Relaxed structures from a DFT study of the reaction Sb(CH3)3(g) → Sb(CH3)2* + CH3* (dissociative adsorption; Sb(CH3)2 goes to the P atom and CH3 to the Ga atom) at the two atoms of one dimer (bare Ga and bare P) on clean GaP(001)-2×4 with mixed dimers

They can include metastable forms, forms that only their symmetry keeps from distorting, and reference structures, such as a clean host or a free molecule. Many lattices were held, and may come from another functional. Learned potentials proposed many of the starting structures, and made any amorphous part.

A slab (3 C, 50 Ga, 33 H, 50 P and 1 Sb atoms), relaxed in r2SCAN+rVV10 with the first 56 atoms held:
137
Lattice="15.3776 0 0 0 15.3776 0 0 0 27.5" pbc="T T F"
H 0.835 0 6
H 3.01 0 6
H 6.854 0 6
H 8.524 0 6
H 10.698 0 6
H 14.543 0 6
H 3.01 3.844 6
H 4.679 3.844 6
H 6.854 3.844 6
H 10.698 3.844 6
H 12.368 3.844 6
H 14.543 3.844 6
H 0.835 7.689 6
H 3.01 7.689 6
H 6.854 7.689 6
H 8.524 7.689 6
H 10.698 7.689 6
H 14.543 7.689 6
H 3.01 11.533 6
H 4.679 11.533 6
H 6.854 11.533 6
H 10.698 11.533 6
H 12.368 11.533 6
H 14.543 11.533 6
P 1.922 0 6.929
P 5.767 0 6.929
P 9.611 0 6.929
P 13.455 0 6.929
P 1.922 3.844 6.929
P 5.767 3.844 6.929
P 9.611 3.844 6.929
P 13.455 3.844 6.929
P 1.922 7.689 6.929
P 5.767 7.689 6.929
P 9.611 7.689 6.929
P 13.455 7.689 6.929
P 1.922 11.533 6.929
P 5.767 11.533 6.929
P 9.611 11.533 6.929
P 13.455 11.533 6.929
Ga 1.922 1.922 8.288
Ga 5.767 1.922 8.288
Ga 9.611 1.922 8.288
Ga 13.455 1.922 8.288
Ga 1.922 5.767 8.288
Ga 5.767 5.767 8.288
Ga 9.611 5.767 8.288
Ga 13.455 5.767 8.288
Ga 1.922 9.611 8.288
Ga 5.767 9.611 8.288
Ga 9.611 9.611 8.288
Ga 13.455 9.611 8.288
Ga 1.922 13.455 8.288
Ga 5.767 13.455 8.288
Ga 9.611 13.455 8.288
Ga 13.455 13.455 8.288
P 3.851 1.913 9.619
P 11.561 1.913 9.618
P 7.705 1.97 9.624
P 7.704 5.723 9.602
P 3.851 5.774 9.626
P 11.56 5.779 9.627
P 3.849 9.605 9.617
P 11.562 9.6 9.617
P 7.705 9.657 9.628
P 7.705 13.405 9.603
P 3.852 13.457 9.628
P 11.56 13.464 9.629
P 0.021 1.957 9.731
P 0.02 5.739 9.74
P 0.021 9.643 9.733
P 0.021 13.427 9.74
Ga 3.914 0.003 10.945
Ga 3.904 7.699 10.947
Ga 7.737 7.675 10.9
Ga 7.737 15.364 10.884
Ga 11.662 0.009 10.952
Ga 3.915 3.837 10.993
Ga 11.531 3.838 10.987
Ga 7.765 3.863 11.019
Ga 11.662 7.698 10.957
Ga 3.916 11.52 10.999
Ga 7.765 11.548 11.028
Ga 11.527 11.521 10.99
Ga 0.045 0.009 11.123
Ga 0.042 7.695 11.132
Ga 0.08 3.843 11.195
Ga 0.082 11.53 11.196
P 5.828 7.645 12.223
P 9.687 7.645 12.185
P 5.84 15.327 12.228
P 9.68 15.335 12.184
P 5.86 3.876 12.366
P 9.629 3.876 12.398
P 5.86 11.554 12.38
P 9.628 11.557 12.411
P 2.064 0.037 12.502
P 13.395 3.824 12.527
P 2.063 7.717 12.507
P 13.398 11.503 12.525
P 13.459 0.042 12.554
P 2.089 3.826 12.576
P 13.454 7.716 12.56
P 2.087 11.506 12.58
Ga 3.15 5.8 13.414
Ga 12.357 5.787 13.426
Ga 3.119 13.488 13.396
Ga 12.39 13.477 13.388
Ga 3.25 1.903 13.524
Ga 12.24 1.916 13.53
Ga 3.259 9.576 13.538
Ga 12.234 9.589 13.536
Ga 9.554 1.837 13.601
Ga 5.928 1.852 13.607
Ga 5.951 9.526 13.622
Ga 9.542 9.51 13.612
Ga 5.682 5.831 13.786
Ga 9.818 5.846 13.779
Ga 5.628 13.499 13.808
Ga 9.883 13.525 13.788
Ga 7.755 14.468 14.728
Ga 7.75 6.691 14.919
P 7.747 1.441 15.111
P 7.752 9.101 15.131
Sb 7.831 6.137 17.556
H 8.606 3.565 17.896
H 6.842 3.65 17.964
H 10.448 6.329 18.217
C 7.763 4.127 18.299
H 9.672 7.919 18.395
H 5.342 6.639 18.497
C 9.567 6.852 18.59
H 6.33 8.115 18.598
C 6.317 7.04 18.776
H 7.806 4.146 19.389
H 9.454 6.675 19.661
H 6.52 6.829 19.827

A slab (3 C, 50 Ga, 33 H, 50 P and 1 Sb atoms), relaxed in r2SCAN+rVV10 with the first 56 atoms held:
137
Lattice="15.3776 0 0 0 15.3776 0 0 0 27.5" pbc="T T F"
H 0.835 0 6
H 3.01 0 6
H 6.854 0 6
H 8.524 0 6
H 10.698 0 6
H 14.543 0 6
H 3.01 3.844 6
H 4.679 3.844 6
H 6.854 3.844 6
H 10.698 3.844 6
H 12.368 3.844 6
H 14.543 3.844 6
H 0.835 7.689 6
H 3.01 7.689 6
H 6.854 7.689 6
H 8.524 7.689 6
H 10.698 7.689 6
H 14.543 7.689 6
H 3.01 11.533 6
H 4.679 11.533 6
H 6.854 11.533 6
H 10.698 11.533 6
H 12.368 11.533 6
H 14.543 11.533 6
P 1.922 0 6.929
P 5.767 0 6.929
P 9.611 0 6.929
P 13.455 0 6.929
P 1.922 3.844 6.929
P 5.767 3.844 6.929
P 9.611 3.844 6.929
P 13.455 3.844 6.929
P 1.922 7.689 6.929
P 5.767 7.689 6.929
P 9.611 7.689 6.929
P 13.455 7.689 6.929
P 1.922 11.533 6.929
P 5.767 11.533 6.929
P 9.611 11.533 6.929
P 13.455 11.533 6.929
Ga 1.922 1.922 8.288
Ga 5.767 1.922 8.288
Ga 9.611 1.922 8.288
Ga 13.455 1.922 8.288
Ga 1.922 5.767 8.288
Ga 5.767 5.767 8.288
Ga 9.611 5.767 8.288
Ga 13.455 5.767 8.288
Ga 1.922 9.611 8.288
Ga 5.767 9.611 8.288
Ga 9.611 9.611 8.288
Ga 13.455 9.611 8.288
Ga 1.922 13.455 8.288
Ga 5.767 13.455 8.288
Ga 9.611 13.455 8.288
Ga 13.455 13.455 8.288
P 3.845 1.91 9.606
P 11.564 1.91 9.607
P 7.705 1.965 9.613
P 7.705 5.734 9.611
P 3.858 5.792 9.643
P 11.553 5.793 9.642
P 3.855 9.574 9.633
P 7.705 9.637 9.636
P 11.556 9.575 9.63
P 7.704 13.411 9.589
P 3.842 13.468 9.609
P 11.567 13.476 9.611
P 0.02 1.959 9.728
P 0.021 5.743 9.748
P 0.021 9.638 9.736
P 0.02 13.428 9.735
Ga 3.903 0.006 10.935
Ga 11.669 0.011 10.944
Ga 7.734 7.669 10.947
Ga 3.887 11.527 10.948
Ga 11.547 11.531 10.94
Ga 7.737 15.364 10.876
Ga 3.892 3.83 10.97
Ga 11.541 3.832 10.966
Ga 7.765 3.854 11.001
Ga 3.965 7.689 11.025
Ga 11.606 7.691 11.025
Ga 7.765 11.55 10.994
Ga 0.043 0.011 11.119
Ga 0.078 3.841 11.199
Ga 0.046 7.698 11.152
Ga 0.08 11.53 11.181
P 5.831 15.327 12.206
P 9.687 15.334 12.165
P 5.841 3.843 12.313
P 9.629 7.64 12.319
P 5.829 11.599 12.287
P 9.656 11.603 12.326
P 9.64 3.853 12.357
P 5.891 7.631 12.368
P 2.06 0.039 12.496
P 13.391 3.822 12.52
P 2.082 7.701 12.549
P 13.401 11.512 12.504
P 13.461 0.041 12.55
P 2.086 3.825 12.571
P 13.439 7.7 12.592
P 2.08 11.516 12.56
Ga 3.119 13.493 13.383
Ga 12.388 13.481 13.381
Ga 3.247 1.906 13.517
Ga 12.238 1.917 13.525
Ga 3.183 5.764 13.466
Ga 12.317 5.755 13.462
Ga 3.23 9.604 13.518
Ga 12.271 9.61 13.516
Ga 5.919 1.843 13.589
Ga 9.558 1.83 13.583
Ga 5.884 9.644 13.596
Ga 9.616 9.628 13.596
Ga 5.753 5.708 13.839
Ga 9.751 5.751 13.839
Ga 5.623 13.493 13.767
Ga 9.884 13.521 13.759
Ga 7.75 14.442 14.676
P 7.753 10.109 15.042
P 7.743 1.403 15.069
Ga 7.754 5.56 15.353
Sb 7.724 8.048 16.417
H 8.047 3.516 16.893
C 7.794 4.562 17.073
H 10.298 8.361 17.208
H 5.176 8.538 17.205
H 6.815 4.602 17.556
H 8.541 4.993 17.746
C 6.11 8.512 17.767
C 9.361 8.452 17.758
H 9.255 9.464 18.15
H 6.3 9.486 18.218
H 6.054 7.741 18.537
H 9.343 7.726 18.572

A slab (3 C, 50 Ga, 33 H, 50 P and 1 Sb atoms), relaxed in r2SCAN+rVV10 with the first 56 atoms held:
137
Lattice="15.3776 0 0 0 15.3776 0 0 0 27.5" pbc="T T F"
H 0.835 0 6
H 3.01 0 6
H 6.854 0 6
H 8.524 0 6
H 10.698 0 6
H 14.543 0 6
H 3.01 3.844 6
H 4.679 3.844 6
H 6.854 3.844 6
H 10.698 3.844 6
H 12.368 3.844 6
H 14.543 3.844 6
H 0.835 7.689 6
H 3.01 7.689 6
H 6.854 7.689 6
H 8.524 7.689 6
H 10.698 7.689 6
H 14.543 7.689 6
H 3.01 11.533 6
H 4.679 11.533 6
H 6.854 11.533 6
H 10.698 11.533 6
H 12.368 11.533 6
H 14.543 11.533 6
P 1.922 0 6.929
P 5.767 0 6.929
P 9.611 0 6.929
P 13.455 0 6.929
P 1.922 3.844 6.929
P 5.767 3.844 6.929
P 9.611 3.844 6.929
P 13.455 3.844 6.929
P 1.922 7.689 6.929
P 5.767 7.689 6.929
P 9.611 7.689 6.929
P 13.455 7.689 6.929
P 1.922 11.533 6.929
P 5.767 11.533 6.929
P 9.611 11.533 6.929
P 13.455 11.533 6.929
Ga 1.922 1.922 8.288
Ga 5.767 1.922 8.288
Ga 9.611 1.922 8.288
Ga 13.455 1.922 8.288
Ga 1.922 5.767 8.288
Ga 5.767 5.767 8.288
Ga 9.611 5.767 8.288
Ga 13.455 5.767 8.288
Ga 1.922 9.611 8.288
Ga 5.767 9.611 8.288
Ga 9.611 9.611 8.288
Ga 13.455 9.611 8.288
Ga 1.922 13.455 8.288
Ga 5.767 13.455 8.288
Ga 9.611 13.455 8.288
Ga 13.455 13.455 8.288
P 3.85 1.915 9.618
P 11.561 1.914 9.619
P 7.705 1.968 9.625
P 7.705 5.72 9.601
P 3.85 5.775 9.626
P 11.562 5.778 9.627
P 3.849 9.604 9.616
P 11.563 9.601 9.618
P 7.705 9.659 9.628
P 7.705 13.407 9.604
P 3.852 13.458 9.629
P 11.56 13.465 9.63
P 0.02 1.957 9.731
P 0.02 5.738 9.741
P 0.02 9.642 9.732
P 0.02 13.427 9.74
Ga 3.911 0.005 10.945
Ga 3.902 7.699 10.946
Ga 7.738 7.674 10.895
Ga 7.736 15.364 10.889
Ga 11.658 0.009 10.954
Ga 3.912 3.838 10.994
Ga 11.532 3.839 10.988
Ga 7.765 3.862 11.019
Ga 11.668 7.698 10.955
Ga 3.915 11.519 10.998
Ga 11.527 11.522 10.991
Ga 7.765 11.551 11.028
Ga 0.039 0.009 11.123
Ga 0.043 7.695 11.133
Ga 0.081 3.842 11.198
Ga 0.079 11.53 11.193
P 5.829 7.641 12.218
P 9.69 7.645 12.179
P 5.837 15.33 12.231
P 9.679 15.334 12.19
P 5.858 3.877 12.365
P 9.629 3.875 12.399
P 5.859 11.558 12.379
P 9.628 11.559 12.413
P 2.06 0.039 12.501
P 13.396 3.827 12.53
P 2.063 7.717 12.508
P 13.398 11.503 12.527
P 13.455 0.038 12.558
P 2.089 3.829 12.58
P 13.457 7.718 12.563
P 2.084 11.499 12.578
Ga 3.152 5.802 13.421
Ga 12.357 5.79 13.427
Ga 3.106 13.484 13.39
Ga 12.385 13.476 13.397
Ga 3.246 1.905 13.528
Ga 12.247 1.918 13.533
Ga 3.263 9.572 13.54
Ga 12.238 9.591 13.538
Ga 9.565 1.838 13.607
Ga 5.926 1.856 13.609
Ga 5.96 9.525 13.61
Ga 9.548 9.509 13.608
Ga 5.685 5.831 13.785
Ga 9.819 5.847 13.773
Ga 5.612 13.503 13.811
Ga 9.875 13.525 13.799
Ga 7.742 14.478 14.726
Ga 7.756 6.694 14.914
P 7.747 1.448 15.111
P 7.755 9.1 15.124
Sb 7.774 6.124 17.542
H 6.919 3.574 17.855
H 8.685 3.6 17.888
C 7.787 4.101 18.25
H 5.208 6.481 18.322
H 10.339 6.477 18.324
H 6.113 7.997 18.548
H 9.447 8.004 18.517
C 6.141 6.915 18.684
C 9.409 6.926 18.674
H 7.767 4.102 19.341
H 6.28 6.672 19.739
H 9.263 6.704 19.732

A slab (3 C, 50 Ga, 33 H, 50 P and 1 Sb atoms), relaxed in r2SCAN+rVV10 with the first 56 atoms held:
137
Lattice="15.3776 0 0 0 15.3776 0 0 0 27.5" pbc="T T F"
H 0.835 0 6
H 3.01 0 6
H 6.854 0 6
H 8.524 0 6
H 10.698 0 6
H 14.543 0 6
H 3.01 3.844 6
H 4.679 3.844 6
H 6.854 3.844 6
H 10.698 3.844 6
H 12.368 3.844 6
H 14.543 3.844 6
H 0.835 7.689 6
H 3.01 7.689 6
H 6.854 7.689 6
H 8.524 7.689 6
H 10.698 7.689 6
H 14.543 7.689 6
H 3.01 11.533 6
H 4.679 11.533 6
H 6.854 11.533 6
H 10.698 11.533 6
H 12.368 11.533 6
H 14.543 11.533 6
P 1.922 0 6.929
P 5.767 0 6.929
P 9.611 0 6.929
P 13.455 0 6.929
P 1.922 3.844 6.929
P 5.767 3.844 6.929
P 9.611 3.844 6.929
P 13.455 3.844 6.929
P 1.922 7.689 6.929
P 5.767 7.689 6.929
P 9.611 7.689 6.929
P 13.455 7.689 6.929
P 1.922 11.533 6.929
P 5.767 11.533 6.929
P 9.611 11.533 6.929
P 13.455 11.533 6.929
Ga 1.922 1.922 8.288
Ga 5.767 1.922 8.288
Ga 9.611 1.922 8.288
Ga 13.455 1.922 8.288
Ga 1.922 5.767 8.288
Ga 5.767 5.767 8.288
Ga 9.611 5.767 8.288
Ga 13.455 5.767 8.288
Ga 1.922 9.611 8.288
Ga 5.767 9.611 8.288
Ga 9.611 9.611 8.288
Ga 13.455 9.611 8.288
Ga 1.922 13.455 8.288
Ga 5.767 13.455 8.288
Ga 9.611 13.455 8.288
Ga 13.455 13.455 8.288
P 3.85 1.914 9.618
P 11.561 1.913 9.619
P 7.705 1.968 9.623
P 7.705 5.721 9.6
P 3.85 5.775 9.625
P 11.562 5.779 9.627
P 3.848 9.606 9.616
P 11.563 9.602 9.618
P 7.706 9.661 9.627
P 7.704 13.407 9.603
P 3.852 13.458 9.63
P 11.56 13.464 9.63
P 0.021 1.957 9.732
P 0.02 5.738 9.742
P 0.021 9.642 9.733
P 0.021 13.427 9.741
Ga 3.912 0.005 10.945
Ga 3.901 7.701 10.944
Ga 7.739 7.676 10.89
Ga 7.737 15.364 10.887
Ga 11.659 0.009 10.954
Ga 3.912 3.838 10.992
Ga 11.534 3.839 10.987
Ga 7.766 3.861 11.015
Ga 11.67 7.699 10.954
Ga 3.917 11.52 11
Ga 11.527 11.522 10.992
Ga 7.765 11.551 11.029
Ga 0.042 0.01 11.124
Ga 0.044 7.695 11.134
Ga 0.082 3.843 11.199
Ga 0.082 11.529 11.195
P 5.829 7.646 12.211
P 9.69 7.646 12.175
P 5.839 15.33 12.23
P 9.679 15.333 12.188
P 5.859 3.876 12.358
P 9.63 3.876 12.394
P 5.861 11.556 12.382
P 9.627 11.557 12.416
P 2.062 0.04 12.504
P 13.397 3.827 12.53
P 2.064 7.717 12.509
P 13.398 11.502 12.526
P 13.457 0.038 12.557
P 2.09 3.829 12.581
P 13.457 7.717 12.562
P 2.087 11.5 12.58
Ga 3.158 5.803 13.42
Ga 12.355 5.79 13.427
Ga 3.11 13.486 13.394
Ga 12.387 13.474 13.394
Ga 3.247 1.907 13.526
Ga 12.246 1.917 13.526
Ga 3.266 9.572 13.54
Ga 12.236 9.589 13.538
Ga 9.567 1.84 13.6
Ga 5.922 1.857 13.606
Ga 5.961 9.52 13.615
Ga 9.542 9.505 13.61
Ga 5.695 5.832 13.769
Ga 9.815 5.849 13.767
Ga 5.617 13.504 13.808
Ga 9.88 13.525 13.798
Ga 7.746 14.474 14.727
Ga 7.754 6.698 14.917
P 7.748 1.451 15.106
P 7.754 9.096 15.136
H 9.3 3.498 17.136
H 6.148 3.513 17.166
Sb 7.738 5.665 17.419
H 5.154 4.902 17.68
C 6.089 4.366 17.846
H 10.291 4.835 17.78
C 9.338 4.312 17.862
H 9.21 3.916 18.871
H 6.15 4.023 18.88
C 7.743 6.866 19.2
H 6.831 7.463 19.227
H 8.605 7.533 19.181
H 7.79 6.215 20.074
